alpha-Al2O3 (space group R-3c), C on O's site next to F on O's site, charge 0, spin 1/2, about C1 symmetry, nucleus: O with 4 Al at 1.84 to 1.97 Å, 2.86 Å from the atom with the most spin by r2SCAN on HSE06 geometries -> quadrupole coupling eQVzz/h of ¹⁷O 2.30 MHz, net spin on the atom (in its Voronoi cell) 0.021 electrons
magnesium monoxide (MgO) (space group Fm-3m, no. 225), Li<sub>Mg</sub>-B<sub>Mg</sub> pair, charge -1, spin 1/2, about Cs symmetry, nucleus: O with 5 Mg at 1.96 to 2.05 Å, 2.75 Å from the atom with the most spin by r2SCAN on HSE06 geometries -> quadrupole coupling eQVzz/h of ¹⁷O 1.52 MHz, net spin on the atom (in its Voronoi cell) 0.042 electrons
ferroelectric orthorhombic hafnium(IV) oxide, N<sub>O</sub>-Al<sub>Hf</sub> pair, charge -1, spin 1/2, on the O site with 3 Hf at a mean 2.10 Å, about C1 symmetry, nucleus: O with 3 Hf at 2.04 to 2.14 Å, 2.88 Å from the atom with the most spin by r2SCAN on HSE06 geometries (remark: the electron may be partly the host's own) -> quadrupole coupling eQVzz/h of ¹⁷O 1.80 MHz, net spin on the atom (in its Voronoi cell) 0.019 electrons
monoclinic ZrO2 (space group P21/c), Mg on Zr's site next to Nb on Zr's site, charge -2, spin 1/2, about C1 symmetry, nucleus: O with 3 Zr at 2.15 to 2.26 Å and 1 Nb at 2.21 Å, 2.21 Å from the atom with the most spin by r2SCAN on HSE06 geometries -> quadrupole coupling eQVzz/h of ¹⁷O -0.81 MHz, net spin on the atom (in its Voronoi cell) 0.026 electrons
HfZrO4 (space group Pc), Ti on Hf's site next to interstitial H, polar orthorhombic phase, Hf and Zr in alternate (001) planes, charge -3, spin 1, about C1 symmetry, nucleus: O with 2 Zr at 2.12 to 2.19 Å, 1 Ti at 2.18 Å and 1 Hf at 2.19 Å, 2.18 Å from the atom with the most spin by r2SCAN on HSE06 geometries -> quadrupole coupling eQVzz/h of ¹⁷O -1.21 MHz, net spin on the atom (in its Voronoi cell) 0.029 electrons